| Formula | Symmetry | System | Theory | Remark | Result |
|---|---|---|---|---|---|
| clean rutile SnO2 (110) surface | - | ordered monolayer of the amine C18H39N (R-NH2 → RNH2*, R = octadecyl), 4.66 molecules/nm², 2 per cell | rev-vdW-DF2 | this kind of calculation missed its lab check; sensitive to the slab's thickness; such tilts were far too large; not every molecule is bonded to the surface | mean θ_tilt (tail axis to surface normal) 39.5 ° |
| the reaction CHCNH* → CHCN* + H* on Al/Cu-terminated θ-CuAl2(101) | - | - | rev-vdW-DF2 | - | nitrogen-hydrogen distance in the activated complex (bond being broken) 1.37 Å; rigid-slab imaginary frequency at the first-order saddle point, given as a positive number 1373 cm-1; net atomic Bader charges summed over the adsorbate in the transition state -1.26 e; ZPE difference between transition state and initial state -0.21 eV |
| GaN(10-10), with one NH2 on each top Ga and one H on each top N | - | reacted HF (split into F (with no bond to the surface) and H (on N)), coverage 1.01 per nm² | r2SCAN on r2SCAN+rVV10 geometries | other products may be lower | E_vac(with adsorbate) − E_vac(without adsorbate) 0.34 eV |
| reaction ScBr3* + Al* → ScBr2* + AlBr* on Al/Sc-terminated Al3Sc(111) precovered with 16.4 Al per nm² | - | surface cell area 1.16 nm² | RPBE//rev-vdW-DF2 | the surface itself rearranges; the layer rearranges into a lower form than its reference | transition-state energy relative to that on the clean surface, both referenced to the gas phase 0.36 eV |
| reaction Hf(MeCp)2* + H* → Hf(MeCp)* + MeCpH* on Si-terminated HfSi(210) (axes b < c < a) | - | MeCpH: 1-methylcyclopentadiene | harmonic transition-state theory on optB88-vdW//rev-vdW-DF2 | the same calculation in rev-vdW-DF2 missed its lab check on barriers; a lower minimum lies just before the saddle; only an estimate, as no saddle converged | log10(kf/s⁻¹) at 200 °C, per site at unit coverages 6.9; log10(kf/s⁻¹) at 300 °C, per site at unit coverages 8.0; log10(kf/s⁻¹) at 400 °C, per site at unit coverages 8.8 |
| Ni2Si | Pnma | free-standing 1.75 nm thick (001) film, 30 atomic layers thick, Ni surface and Si subsurface layers on each side, 0.64 Å apart before relaxation | r²SCAN | - | relaxed interlayer distance between layers 1 and 2 from the top 0.449 Å; relaxed interlayer distance between layers 2 and 3 from the top 0.417 Å; relaxed interlayer distance between layers 3 and 4 from the top 0.785 Å |
| InGaZnO4 (amorphous, low density, 4.75 g/cm³) | - | O atom (bonded to 2 In and 1 Ga; 3.32 Å from the defect) at an O vacancy holding one H (charge +1; as H on metal; the missing O was bonded to 2 In and 1 Ga; nearest metals Ga at 1.7 Å, In at 2.2 Å, In at 2.3 Å, Ga at 3.0 Å and Zn at 3.1 Å) | r²SCAN | not checked against measurements; a learned potential made the glass; without the cell's charged background, about 0.2 eV higher per unit of positive charge; with the core hole its sign may differ | initial-state O 1s core-level shift (CLS) from the mean O binding energy in the defect-free film -0.35 eV; defect-induced initial-state shift in the O 1s binding energy of the same atom 0.12 eV |
| diamond (C) | - | copper interstitial, neutral charge state, 1 unpaired electron, defect concentration 1 × 10²⁰ cm⁻³ | PBEsol (partly with r2SCAN force constants) + T-matrix and Boltzmann transport | the same calculation in r2SCAN missed its lab check; leaves out scattering by the defect's spin or reorientation; rough, as its electronic state depends on the k-points; the force constants are rough | average phonon-defect scattering rate at 4 THz 7.5 ns⁻¹; average phonon-defect scattering rate at 6 THz 380 ns⁻¹; average phonon-defect scattering rate at 8 THz 230 ns⁻¹; average phonon-defect scattering rate at 12 THz 130 ns⁻¹; average phonon-defect scattering rate at 16 THz 190 ns⁻¹; average phonon-defect scattering rate at 24 THz 170 ns⁻¹ |
| amorphous In-Zn oxide (In:Zn = 5:1) | - | In atom (bonded to 5 O; 3.00 Å from the defect) at an O vacancy with one H 2.3 Å away (charge -1; as H on metal; the missing O was bonded to 1 In and 2 Zn; the metals nearest to the vacant site are Zn at 1.5 Å, Zn at 1.6 Å, In at 1.8 Å, In at 3.0 Å and In at 3.7 Å) | LAK on r2SCAN geometries | such values missed their lab check, which had only other elements; a learned potential made the glass; it may ionize in a larger cell; metals trap two of the electrons, and in HSE06 such forms are almost never as stable as charge +1 | C_Q(¹¹⁵In) 128 MHz |
| reaction Si3H8* → SiH3SiH2* + SiH3* on Si-terminated TaSi2(10-12) precovered with 3.9 N(CH3)2 per nm² | - | surface cell area 1.53 nm² | harmonic transition-state theory on RPBE//rev-vdW-DF2 | the surface itself rearranges; an adsorbed state may be short-lived; the layer rearranges into a higher form than its reference, and a lower one may exist; only an estimate, as no saddle converged | 300 °C reverse rate constant per site at unit coverages, log10(k/s⁻¹) -6.1 |
| the gas-phase dissociative electron attachment e⁻ + PMe2(SiMe3) → PMe(SiMe3) + CH3⁻ | - | - | ωB97M-V//ωB97X-D3(BJ) | not checked against measurements | 0 K thermochemical limit for the reaction 3.03 eV |
| Ga_Al near the a-Al2O3/a-InGa3Zn2O8 interface | - | z = 0.8 Å into a-Al2O3 (z = 0 at interface 1), bonding neighbors: 6 O | TASK | one site in one model; shallow levels aren't counted | lowest-formation-energy charge state across the whole amorphous InGa3Zn2O8 band gap 0.00 e |